DFT results

compound & symmetry & system & functional & remark & result \\
\hline
ZnTeO$_{4}$ & F$\bar{4}$3m, no. 216 & - & GGA-PBE & - & stiffness matrix element C11 57.05 GPa; stiffness matrix element C12 54.09 GPa; stiffness matrix element C44 0.19 GPa \\
AlVC$_{2}$ & R3m, no. 160 & - & PET-OMat-S (machine-learned potential) & - & isotropic shear modulus μ (Hill approximation) 56.02 GPa; Young's modulus E in the Hill approximation 150.8 GPa; stiffness matrix element C11 255.0 GPa; stiffness matrix element C12 131.0 GPa; stiffness matrix element C13 112.0 GPa; stiffness matrix element C33 254.2 GPa \\
Ru$_{2}$FeTa & Fm$\bar{3}$m, no. 225 & - & GGA-PBEsol & - & formation enthalpy -0.1 eV atom⁻¹ \\
TaMo3S8 & Imm2 & +0.5% uniaxial strain along [001] & vdW-DF & - & volume per atom 20 A^3/atom \\
PdNi$_{6}$Cu$_{2}$Sn$_{3}$ & P$\bar{3}$m1, no. 164 & -3% biaxial strain in the (0001) plane & GGA-PBEsol & - & (0001) out-of-plane strain 2.618 % \\
BaPTe3 & P21/c & - & GGA-PBEsol & - & volume per atom 33 A^3/atom \\
CaZnO2 & P3m1 & - & r2SCAN meta-GGA & doubtful: the cell isn't fully relaxed & volume per atom 15 A^3/atom \\
Ir$_{2}$TlGe$_{2}$ & P$\bar{3}$m1, no. 164 & - & optB86b-vdW & - & total DOS at the Fermi energy 0.251 states/eV per atom \\